[RPBE] Sc2Zr2Tl4C3 (space group P-3m1), (0001) surface (remark: on (0001), next to Tl): dissociative adsorption barrier of gas-phase H2 (RPBE) = 1.85 eV, H2 dissociation TS energy (RPBE) = 1.85 eV, RPBE energy of H2 fragments coadsorbed on neighboring sites = 1.54 eV
[RPBE] Fe2Ga (space group P-3m1, no. 164), (01-11) facet (remark: on (01−11), nearest to Fe): dissociative adsorption barrier of gas-phase H2 (RPBE) = 0.12 eV